Computed values

We ran r2SCAN on an H atom (of a hydroxyl; nearest O at 0.980 and 1.85 Å; its O has Zn at 2.03 Å (which has 4 O), Zn at 2.09 Å (4 O), In at 2.15 Å (5 O)) at interstitial H (charge +1; as a hydroxyl; nearest metals Zn at 2.4 Å, In at 2.5 Å, Zn at 2.8 Å, Zn at 2.9 Å and Ga at 3.2 Å) in reduced-density amorphous InGaZnO4 (ρ = 4.75 g cm⁻³) (remark: such values missed their lab check, which had only other elements; a learned potential made the glass; includes a lasting rearrangement of the glass) and found that its quadrupole coupling C_Q of ²H is 0.250 MHz and its field-gradient asymmetry η is 0.06. When an H atom (neighbours Zn at 1.53 Å (which has 3 O), In at 1.97 Å (5 O); nearest O at 2.52 and 2.65 Å) at interstitial H (charge -1; as H on metal; nearest metals Zn at 1.5 Å, In at 2.0 Å, In at 3.3 Å, Zn at 3.6 Å and In at 3.7 Å) in amorphous In-Ga-Zn-O (In:Ga:Zn = 1:1:2) is calculated with LAK on r2SCAN geometries (remark: such values missed their lab check, which had only other elements; a learned potential made the glass; usually not the lowest form at this charge; includes a lasting rearrangement of the glass), the quadrupole coupling C_Q of ²H is 0.112 MHz and the field-gradient asymmetry η is 0.06. We ran r2SCAN on an H atom (neighbours Zn at 1.75 Å (which has 3 O), Zn at 1.80 Å (4 O); nearest O at 2.55 and 2.75 Å) at interstitial H (charge -1; as H on metal; nearest metals Zn at 1.7 Å, Zn at 1.8 Å, Zn at 2.7 Å, Zn at 3.1 Å and Zn at 3.2 Å) in amorphous In-Ga-Zn-O (In:Ga:Zn = 5:1:6) (remark: such values missed their lab check, which had only other elements; a learned potential made the glass; usually not the lowest form at this charge; the sign means little, as η is near 1) and found that its quadrupole coupling C_Q of ²H is -0.031 MHz and its field-gradient asymmetry η is 0.95. We ran LAK on r2SCAN geometries on an H atom (of a hydroxyl; nearest O at 0.972 and 2.11 Å; its O has Zn at 2.12 Å (which has 5 O), Zn at 2.14 Å (4 O), In at 2.25 Å (5 O)) at an O vacancy holding two H (charge +2; as one H on metal and a hydroxyl; the missing O was bonded to 1 In and 3 Zn; nearest metals Zn at 2.0 Å, Zn at 2.3 Å, Zn at 2.4 Å, In at 2.4 Å and Zn at 3.2 Å) in amorphous oxide of In and Zn in the atomic ratio 1:3 (remark: such values missed their lab check, which had only other elements; a learned potential made the glass) and found that its quadrupole coupling C_Q of ²H is 0.275 MHz and its field-gradient asymmetry η is 0.04.